| crystal | symmetry | system | method | remark | result |
|---|---|---|---|---|---|
| GaBrI2 | C2/m | at 1.5 GPa | HISS+SOC | - | calculated lowest direct bandgap 3.523 eV |
| TiNbWAg | Pmmm | - | MACE-MPA-0 (machine-learned potential) | without LO-TO splitting | highest Γ-point phonon frequency 234 cm-1 |